Calculated properties

Calculations on an O atom (bonded to 1 In, 2 Ga and 1 Zn at 1.88 to 2.41 Å) in a-InGaZnO$_{4}$ model prepared by cooling at 3 K/ps (defect-free, quenched sample 8) with LAK on r²SCAN geometries (remark: such values missed their lab check; a learned potential made the glass) yield a ¹⁷O NMR quadrupolar coupling parameter C_Q of 3.91 MHz. Calculations on the reaction [C8H17O3P]H* + RuO4 → [C8H17O3P]ORuO2(OH)* at a full inhibitor layer of octylphosphonic acid (bound by OctPO3H2 + NH2* → PC8H18O3* + NH3; 4.3 per nm²), less one molecule per cell, on amorphous Si$_{3}$N$_{4}$ with 4.3 NH$_{2}$ and 4.3 NH per 100 Å² of surface (1.16 nm² cell) with rev-vdW-DF2//r²SCAN+rVV10 (remark: not checked against measurements; its edge-sharing tetrahedra may be unusually reactive; one patch of a glass that a learned potential made; the reference layer relaxed to a lower form; the slab has a lower form) yield a reaction energy with the products still adsorbed, referenced to the separated reactants of -0.91 eV.